Simulation summary

gaseous TaCl2(OEt), name: dichloro(ethoxo)tantalum; binary-encounter-Bethe (BEB) theory on G0W0 levels//ωB97X-D3(BJ) (remark: not checked against measurements; spin-contaminated); maximum total electron ionization cross section σ_max: 19.7 Å²; energy of the electron-impact ionisation cross-section maximum: 70 eV
gaseous HCN, name: hydrogen cyanide; binary-encounter-Bethe (BEB) theory on G0W0 levels//ωB97X-D3(BJ) (remark: this method missed its lab check); maximum total electron ionization cross section σ_max: 3.63 Å²
gaseous SiF(NMe2), name: (dimethylamido)fluorosilicon; binary-encounter-Bethe (BEB) theory on Hartree-Fock orbitals with an ωB97M-V threshold (remark: this method missed its lab check); maximum total electron ionization cross section σ_max: 11.1 Å²
gaseous NbFCl4, name: tetrachlorofluoroniobium; binary-encounter-Bethe (BEB) theory on G0W0 levels//ωB97X-D3(BJ) (remark: not checked against measurements); maximum total electron ionization cross section σ_max: 18.3 Å²; energy of the electron-impact ionisation cross-section maximum: 76 eV
gaseous TiH2F, name: fluorodihydridotitanium; binary-encounter-Bethe (BEB) theory on G0W0 levels//ωB97X-D3(BJ) (remark: not checked against measurements; an electronic state is unsure); maximum total electron ionization cross section σ_max: 5.88 Å²; energy of the electron-impact ionisation cross-section maximum: 85 eV
gaseous GaHF2, name: difluorohydridogallium; binary-encounter-Bethe (BEB) theory on G0W0 levels//ωB97X-D3(BJ) (remark: this method missed its lab check); maximum total electron ionization cross section σ_max: 5.60 Å²
gaseous AlH3(NHMe2), name: (dimethylamine)trihydridoaluminium; binary-encounter-Bethe (BEB) theory on Hartree-Fock orbitals with an ωB97M-V threshold (remark: this method missed its lab check); maximum total electron ionization cross section σ_max: 12.2 Å²
gaseous AsH(SiH3), name: hydrido(silyl)arsenic; binary-encounter-Bethe (BEB) theory on G0W0 levels//ωB97X-D3(BJ) (remark: this method missed its lab check); maximum total electron ionization cross section σ_max: 9.60 Å²
gaseous As(vinyl)3, name: trivinylarsine; binary-encounter-Bethe (BEB) theory on G0W0 levels//ωB97X-D3(BJ) (remark: this method missed its lab check); maximum total electron ionization cross section σ_max: 20.1 Å²
gaseous MnMe(CO)2, name: dicarbonyl(methyl)manganese; binary-encounter-Bethe (BEB) theory on G0W0 levels//ωB97X-D3(BJ) (remark: not checked against measurements); maximum total electron ionization cross section σ_max: 13.8 Å²; energy of the electron-impact ionisation cross-section maximum: 85 eV
gaseous PFCl2, name: dichlorofluorophosphine; binary-encounter-Bethe (BEB) theory on Hartree-Fock orbitals with an ωB97M-V threshold (remark: this method missed its lab check); maximum total electron ionization cross section σ_max: 9.47 Å²
gaseous BHMe, name: hydrido(methyl)boron; binary-encounter-Bethe (BEB) theory on G0W0 levels//ωB97X-D3(BJ) (remark: this method missed its lab check); maximum total electron ionization cross section σ_max: 5.86 Å²